Compound, Symmetry, Case, Functional, Result
NiAl (nickel monoaluminide), -, "slab cut parallel to the (110) plane, thickness ≈ 12 Å, Fe substituted for the outermost Al", GGA-PBE, mean nearest-neighbor separation 2.467 Å; out-of-plane distance between the outermost atoms 10.26 Å; nearest-neighbor distance between a substituted site and the rest of the film 2.490 Å
Si5C (100) surface, I-4m2, "slab thickness 3.6 Å, H-passivated", GGA-PBEsol, conduction band minimum below the vacuum level 3.48 eV
AlSb (aluminum antimonide), R-3m, "nanosheet, N = 2 layers", rev-vdW-DF2, DOS near E_F (about ±0.2 eV) 0.505 states/eV per atom
Ta2NbIr, Fm-3m, -, rev-vdW-DF2, DOS near E_F (about ±0.4 eV) 0.535 states/eV per atom